Simulation summary

Compound	Case	Method	Remark	Result
2H-WSe2 (P63/mmc) with Ru on 4.17% of the W sites (6.7×10²⁰ cm⁻³)	bulk layered crystal, periodic array of neutral dopants, at the undoped r2SCAN+rVV10 lattice, site symmetry mm2, no spin-orbit coupling	r2SCAN on r2SCAN+rVV10 geometries	not checked against measurements; another form is close in energy, and other methods may prefer it	calculated mean energy of the lowest impurity band in the gap above the valence band edge 0.52 eV; calculated bottom of the lowest-lying impurity band within the bandgap, relative to the VBM 0.42 eV; calculated top of the lowest impurity band in the band gap, measured from the valence band maximum 0.57 eV; percent occupancy of the lowest impurity band in the forbidden gap 100 %; fraction on Ru of the lowest impurity band in the gap 20 %; weight on Ru neighbor sites of the lowest-lying impurity band in the gap 12 %
MgZnO2 (Pmc21) with Ge on 6.25% of the Mg sites (1.3×10²¹ cm⁻³)	ordered alloy, periodic array of neutral dopants, at the undoped r2SCAN lattice, no spin-orbit coupling	TASK on r2SCAN geometries	not checked against measurements; the valence band edge is ill-defined	calculated mean energy of the lowest impurity band in the gap above the valence band edge 0.19 eV; calculated bottom of the lowest-lying impurity band within the bandgap, relative to the VBM 0.10 eV; calculated top of the lowest impurity band in the band gap, measured from the valence band maximum 0.28 eV; percent occupancy of the lowest impurity band in the forbidden gap 100 %; fraction on Ge of the lowest impurity band in the gap 0.0 %; weight on Ge neighbor sites of the lowest-lying impurity band in the gap 22 %
P63mc phase of GaN incorporating 2.7×10²¹ As atoms per cm³ in place of 6.25% of its N atoms	periodically doped with neutral impurities, r2SCAN cell parameters from before doping, excluding SOC	HSE06 on r2SCAN geometries	not checked against measurements; the valence band edge is ill-defined	calculated mean energy of the lowest impurity band in the gap above the valence band edge 0.24 eV; calculated bottom of the lowest-lying impurity band within the bandgap, relative to the VBM -0.02 eV; calculated top of the lowest impurity band in the band gap, measured from the valence band maximum 1.31 eV; percent occupancy of the lowest impurity band in the forbidden gap 100 %; fraction on As of the lowest impurity band in the gap 27 %; weight on As neighbor sites of the lowest-lying impurity band in the gap 21 %
orthorhombic MgZnO$_2$ (Pmc2₁) doped with Ge at 3.12% of the Mg sites, i.e. 6.6×10²⁰ Ge per cm³	ordered alloy, periodically repeated neutral dopants, lattice constants fixed at the undoped r2SCAN values, no SOC	r2SCAN meta-GGA	not checked against measurements	calculated mean energy of the lowest impurity band in the gap above the valence band edge 0.21 eV; calculated bottom of the lowest-lying impurity band within the bandgap, relative to the VBM 0.12 eV; calculated top of the lowest impurity band in the band gap, measured from the valence band maximum 0.30 eV; percent occupancy of the lowest impurity band in the forbidden gap 100 %; fraction on Ge of the lowest impurity band in the gap 0.0 %; weight on Ge neighbor sites of the lowest-lying impurity band in the gap 20 %